{"formula": "Langmuir–Hinshelwood step cyclo[CCH₂CHCHCCH₂CHCH](a) + O(a) → cyclo[CCH₂CHCHCCHCHCH](a) + OH(a) over Rh(100)", "xc": "rev-vdW-DF2", "remark": "not checked against measurements", "reaction energy with each species adsorbed separately [eV]": -0.14}
{"formula": "zinc-blende BP", "sg": "F-43m", "case": "Gd on B's site", "xc": "HSE06", "remark": "not converged with the cell's size", "emission bandwidth at 300 K for electron capture by a center of charge +1 [eV]": 0.23}
{"formula": "gas-phase proton-transfer reaction W(NH₂)₃Cl₃ + NH₃ → W(NH₂)₄Cl₂ + HCl", "xc": "PW6B95-D3(BJ)//ωB97X-D3(BJ) (ωB97X-V for some structures)", "remark": "the same calculation in ωB97M-V missed its lab check on activation energies", "ΔHTS (298 K, singlet, step 1 of 2, vs. separated reactants) [kJ/mol]": 17.7}
{"formula": "Os₂Al₃", "sg": "No. 139", "case": "suspended (101)-oriented film, 0.36 nm in thickness,, 6 atomic planes thick, aluminum outermost on each side, initially 0.59 Å from the aluminum plane beneath", "xc": "PBEsol on rescaled r²SCAN geometries", "remark": "not checked against measurements", "excess energy with respect to bulk at 0 K with metallic aluminum as the reference for surplus atoms [eV atom⁻¹]": 0.826, "excess energy normalised by nominal surface area (T = 0 K, extra atoms referred to aluminum metal) [J m-2]": 1.76}
{"formula": "amorphous In-Zn-O with In:Zn = 1:3", "case": "Zn atom (bonded to 4 O; 3.63 Å from the defect) at interstitial H (charge +1; as a hydroxyl; nearest metals Zn at 2.4 Å, Zn at 2.5 Å, In at 2.6 Å, In at 2.9 Å and Zn at 2.9 Å)", "xc": "r²SCAN", "remark": "such values missed their lab check; a learned potential made the glass; includes a lasting rearrangement of the glass", "⁶⁷Zn NMR quadrupolar coupling parameter C_Q [MHz]": 17.3, "η (EFG)": 0.67}
{"formula": "molybdenum", "sg": "No. 229", "case": "F randomly substituted for Mo, N_defects/N_sites = 6.0/100", "xc": "PBEsol", "remark": "many defects may have changed form on relaxing", "typical F–F nearest-neighbor distance [Å]": 2.58, "typical dNN(F→Mo) [Å]": 2.16, "typical Mo–Mo nearest-neighbor distance [Å]": 2.65}
{"formula": "the reaction Al(CH3)3I* → Al(CH3)3* + I* on Al-terminated D023-ZrAl3(110)", "xc": "RPBE//rev-vdW-DF2", "remark": "this method puts whole depositions too far uphill; an adsorbate has partly split", "reaction energy with each species adsorbed separately [eV]": -0.44}
{"formula": "the aqueous cleavage of the Si-N bond of SiF3-N(CH3)SiH3 (a cluster model of SiCN) by F⁻", "case": "3 further explicit waters, etchant at 1 mol/L, associative path", "xc": "ωB97M-V/SMD//B3LYP-D4", "remark": "this method missed its lab check", "electronic energy of the fourth saddle point (Si–N dissociation step) relative to the separated-reactant asymptote [kJ/mol]": -114.8, "electronic energy ΔE of the product complex referenced to the free reactants [kJ/mol]": -130.9}
{"formula": "wurtzite gallium mononitride", "case": "Si_{Ga}–V_{Ga} pair, charge -2, C1 symmetry, local vibrational mode: the 2nd highest of 6 found about its light atoms, mostly of atoms other than the defect's Si", "xc": "PBEsol at r²SCAN's lattice", "remark": "the defect has a further local mode, which wasn't calculated; may lie within the host's longitudinal optical band", "harmonic wavenumber [1/cm]": 741}
{"formula": "adsorbed hydrogen atoms on the Al/Cu-terminated η2-CuAl(001) surface, indexed with b < c < a", "case": "supercell area of 1.23 nm²", "xc": "RPBE//rev-vdW-DF2", "remark": "not checked against measurements; the surface itself rearranges", "E_form per adsorbate (mean, 12.2 nm⁻², H₂(g) reference) [eV]": 0.12, "E_form per adsorbate (mean, 14.6 nm⁻², H₂(g) reference) [eV]": 0.12, "E_form per adsorbate (mean, 16.2 nm⁻², H₂(g) reference) [eV]": 0.14, "E_form per adsorbate (mean, 20.3 nm⁻², H₂(g) reference) [eV]": 0.19}
{"formula": "formation of ScI₂* and I* from ScI₃* on the Al/Sc-terminated Al₃Sc(111) slab with CH₃ preadsorbed at a surface density of 8.6 nm⁻²", "case": "supercell area of 1.16 nm²", "xc": "harmonic transition-state theory on rev-vdW-DF2", "remark": "this method missed its lab check on clean surfaces' barriers; may be too fast, as any rise to the separated fragments isn't counted", "log10 of the rate constant of the forward reaction in s⁻¹ at 200 °C": -5.2, "log10 of the rate constant of the forward reaction in s⁻¹ at 300 °C": -2.1, "log10 of the rate constant of the forward reaction in s⁻¹ at 400 °C": 0.0, "log₁₀ of the reaction probability per gas-surface collision at 300 °C, without blocking by the layer": -7.2}
{"formula": "arsenic at the coincidence-lattice interface of copper (111) with the (0001) face of β-phase Si₃N₄", "case": "one impurity atom per 0.50 nm², near-coincidence match of 9:1 surface cells, in-plane rotation 0°, misfit accommodated by straining Si₃N₄ -0.3% and -0.3%", "xc": "r²SCAN", "remark": "this method missed its lab check; an idealized interface, with no sites tried inside the Si3N4; the conductor would break within itself first; the fracture surfaces are metastable; holds only for this coverage, as the guest rebuilds the face; includes a transfer of charge that parted faces wouldn't have", "Rice-Wang strengthening energy per solute atom (positive = strengthening, negative = embrittling), solute remaining on the Si₃N₄ surface [eV]": -0.02, "segregation-induced change in W_sep per unit area (solute staying on the Si₃N₄ fracture surface) [J m-2]": -0.01}
{"formula": "transition state of the gas-phase protolysis Ti(N(CH3)2)4 + (CH3)3CNH2 → Ti((CH3)3CNH)(N(CH3)2)3 + HN(CH3)2", "case": "along the singlet reaction coordinate", "xc": "ωB97X-D3(BJ)", "modulus of the imaginary frequency ω‡ [1/cm]": 1232, "r(Ti–H) for the extra bond linking the two reactants [Å]": 2.17, "Ti–H Mayer BO (additional inter-reactant bond)": 0.12, "sum of Hirshfeld charges on the atoms of the first reactant [e]": 0.03}
{"formula": "ordered Hf₀.₅Zr₀.₅O₂", "sg": "No. 7", "case": "C_{O}–C_{O} pair, polar orthorhombic phase, Hf and Zr in alternate (001) planes, charge -1, spin 1/2, on the O site with 2 Hf and 2 Zr at a mean 2.19 Å and the O site with 2 Hf and 2 Zr at a mean 2.19 Å, about C1 symmetry, nucleus: Hf with 6 O at 2.04 to 2.28 Å and 1 C at 2.48 Å, 3.55 Å from the atom with the most spin, mean of 2 alike", "xc": "r²SCAN on HSE06 geometries", "remark": "hardly checked against measurements for such a metal; this charge is never the stable one; the orbital term is left out, and may be large; the isotropic part lacks core polarization", "isotropic component of the ¹⁷⁷Hf hyperfine tensor [MHz]": 73.5, "¹⁷⁷Hf anisotropic hyperfine parameter b (A∥ = a + 2b) [MHz]": 5.03}
{"formula": "α-Al2O3", "sg": "R-3c", "case": "C on O's site next to Mg on Al's site, in its lowest form at each charge", "xc": "HSE06", "remark": "not checked against measurements", "defect relaxation volume in charge state +1 at EF = E_VBM [Å³]": 8.4, "relaxation volume at charge +1, Fermi level at the bottom of the conduction band [Å³]": 16.7, "strain derivative of the defect formation energy, dE_f/dε, for biaxial tension in the (001) plane, q = +1, EF at the VBM [meV/%]": -219, "strain derivative of the defect formation energy for uniaxial stress along [100] (tensile strain positive), charge state +1, EF at the VBM, minimum over defect orientations [meV/%]": -179, "formation energy change per unit tensile strain under [100] uniaxial stress, highest value over orientations, q = +1, EF at the valence band maximum [meV/%]": -24}
{"formula": "hydroxylated monoclinic ZrO₂(001) surface (7.5 bridging OH/nm²)", "case": "Hf atom (in C6H16HfN2; bonded to 2 N, and to 3 O of the surface) of the adsorbed product of the step O-H* + O-Hf(NEtMe)3* → (O)2Hf(NEtMe)2* + HNEtMe (earlier: Hf(NEtMe)4 binds at O-H and loses NEtMe as HNEtMe), 0.93 nm⁻² coverage", "xc": "r²SCAN ΔSCF on r²SCAN+rVV10 geometries", "remark": "not checked against measurements; the product may have lower forms; less sure for a transition metal in a compound", "chemical shift of the Hf 4f7/2 binding energy relative to hafnium bonded to 4 nitrogen atoms in gaseous tetrakis(ethylmethylamido)hafnium [eV]": 0.53, "initial-state Hf 4f7/2 CLS referenced to Hf bonded to 4 N in Hf(NEtMe)4 vapor [eV]": 1.31, "core-hole screening contribution to the Hf 4f7/2 BE shift, referenced to Hf bonded to 4 N in gaseous tetrakis(ethylmethylamino)hafnium [eV]": -0.78}